| formula | space group | case | method | remark | result |
|---|---|---|---|---|---|
| (110) RhCo4 surface | I4/mmm, #139 | thickness t = 5.4 Å | HSE06 hybrid DFT | doubtful: the cells may be in different spin or electronic states, so their differences needn't come from the stated change | total magnetic moment per atom 1.8 Bohr magnetons per atom |
| (100) Rb2MgCl2Br2 surface | I4/mmm, #139 | thickness t = 12.5 Å | r2SCAN meta-GGA | - | ionization energy 6.0 eV |